First-principles data

formula	symmetry	case	method	remark	result
monoclinic CrPbF₄	C2/m, no. 12	-	DFT-PBEsol	-	min. optical phonon freq. at Γ (imag. as negative) 85.18 cm-1
HfPd4Sn3	R-3m	-	PET-OMAD-S (machine-learned potential)	-	min. optical phonon freq. at Γ (imag. as negative) 37.97 cm-1
monoclinic HfCu₂Te₃	P2₁/m, no. 11	-	rVV10	-	min. optical phonon freq. at Γ (imag. as negative) 35.22 cm-1
orthorhombic VIn₃O₄	Imm2, no. 44	-	PET-OMAD-S (machine-learned potential)	-	min. optical phonon freq. at Γ (imag. as negative) 25.57 cm-1
cubic TiMnF₆	Fm-3m, no. 225	-	WC	-	min. optical phonon freq. at Γ (imag. as negative) -38.48 cm-1
orthorhombic PbB₂O₄	Cccm, no. 66	-	MACE-MPA-0 (machine-learned potential)	-	min. optical phonon freq. at Γ (imag. as negative) 29.95 cm-1
tetragonal RuFe₂Cr	I4/mmm, no. 139	-	MACE-MPA-0 (machine-learned potential)	-	min. optical phonon freq. at Γ (imag. as negative) 114.6 cm-1
TiCo3Pd5	Imm2	-	EAM (force field)	-	min. optical phonon freq. at Γ (imag. as negative) 115.4 cm-1
orthorhombic In₃Al₃P₂N₃Sb	Pmm2, no. 25	-	PET-OMAD-S (machine-learned potential)	-	min. optical phonon freq. at Γ (imag. as negative) 65.24 cm-1
tetragonal CdNa₂GeS₄	I-42m, no. 121	-	DFT-PBEsol	-	min. optical phonon freq. at Γ (imag. as negative) 58.22 cm-1
cubic NiSi₂	Fm-3m, no. 225	-0.75% biaxial strain in the (001) plane	SevenNet-l3i5 (machine-learned potential)	-	min. optical phonon freq. at Γ (imag. as negative) 261.7 cm-1
Li2CaMgBr6	R3	-	SevenNet-l3i5 (machine-learned potential)	-	min. optical phonon freq. at Γ (imag. as negative) 53.65 cm-1
triclinic C₆Al₂Cl₁₀N₂S₄	P-1, no. 2	at 0.5 GPa	rVV10	-	min. optical phonon freq. at Γ (imag. as negative) 36.83 cm-1
tetragonal Ni₂RuSi₂	I4/mmm, no. 139	-	SevenNet-0 (machine-learned potential)	-	min. optical phonon freq. at Γ (imag. as negative) -126.1 cm-1
monoclinic Ni₄MnCo	Pm, no. 6	-	PET-OMat-S (machine-learned potential)	-	min. optical phonon freq. at Γ (imag. as negative) 119.1 cm-1
orthorhombic GaLaCaSi	Amm2, no. 38	-	PET-OMat-S (machine-learned potential)	-	min. optical phonon freq. at Γ (imag. as negative) 107.9 cm-1
rhombohedral AuBa₂O₂I	R-3m, no. 166	-	MACE-MPA-0 (machine-learned potential)	-	min. optical phonon freq. at Γ (imag. as negative) 36.05 cm-1
CoNi5Si6	Pmm2	-	PET-OMat-S (machine-learned potential)	-	min. optical phonon freq. at Γ (imag. as negative) 96.17 cm-1
tetragonal Ga₃Ir₄FeLa₂	P-4m2, no. 115	-	DFT-PBEsol	not the ground state	min. optical phonon freq. at Γ (imag. as negative) 46.90 cm-1
Ga3VO7	R3m	-	PET-MAD-S 1.6 (machine-learned potential)	-	min. optical phonon freq. at Γ (imag. as negative) 26.89 cm-1
orthorhombic Al₂PtCo₃Ir₂	Pmmm, no. 47	-	PET-OMat-S (machine-learned potential)	-	min. optical phonon freq. at Γ (imag. as negative) 85.97 cm-1
Zn2HgS2Te	Imm2	-	DFT-PBEsol	-	min. optical phonon freq. at Γ (imag. as negative) 34.29 cm-1
monoclinic C₇H₁₁NO₄	P2₁, no. 4	at 1 GPa	rVV10	-	min. optical phonon freq. at Γ (imag. as negative) 39.11 cm-1
La3NbO7	Pnma	-1.2% biaxial strain in the (100) plane	DFT-PBEsol	-	min. optical phonon freq. at Γ (imag. as negative) 17.43 cm-1; mean high-frequency relative permittivity 5.075; orientationally averaged refractive index in the long-wavelength limit 2.253